1. MnFePdNi$_{5}$ (Amm2): DFT (PBE) maximum first-shell bond length around nickel 2.664 Å